Simulation summary

compound  space group  method  theoretical VBM–CBM gap [eV]
rhombohedral Mg₂SbI  R3m, no. 160  HSE06@PBE  1.0